First-principles data

r2SCAN meta-GGA run on ZB GaAs, Fe atom occupying a Ga lattice site, in its lowest form at each charge finished: relaxation volume in charge state -1 with the Fermi level at the valence band maximum = -1.2 Å^3, trace of the relaxation volume tensor for q = -1, EF at the CBM = -18.9 Å^3, strain derivative of the defect formation energy, dE_f/dε, for biaxial tension in the (001) plane, q = -1, EF at the VBM = 6 meV/%, dE_f/dε (uniaxial stress ∥ [110], tensile ε > 0, q = -1, EF = E_VBM) = 3 meV/%
r²SCAN + T-matrix and Boltzmann transport run on MgO [Fm-3m], Bi on Mg's site, charge +3, no free-carrier scattering (remark: this method missed its lab check on dopants that give free carriers; the defect's scattering is probably a little low) finished: lattice thermal conductivity (LTC) with 1 × 10^17 defects/cm^3 at room temperature = 53.7 W/mK, lattice thermal conductivity (LTC) with 1 × 10^18 defects/cm^3 at room temperature = 53.2 W/mK, lattice heat conductivity for 1 × 10¹⁹ defects per cubic centimeter at room temperature = 49.2 W/mK, phonon thermal conductivity at room temperature and a defect density of 1 × 10²⁰ cm⁻³ = 32.2 W/mK, phonon thermal conductivity at room temperature and a defect density of 1 × 10²¹ cm⁻³ = 10.9 W/mK